{"compound": "trigonal Ga2Li2NiZn", "space_group": "P-3m1", "method": "DFT (r2SCAN)", "bulk modulus [GPa]": 82}
{"compound": "tetragonal F3Na7Te2", "space_group": "P4/mmm", "method": "DFT (r2SCAN)", "bulk modulus [GPa]": 33}
{"compound": "BaH2SI2", "space_group": "Pnma", "method": "DFT (r2SCAN)", "bulk modulus [GPa]": 14}
{"compound": "tetragonal B4LaRu4", "space_group": "P42/n", "method": "DFT (r2SCAN)", "bulk modulus [GPa]": 235}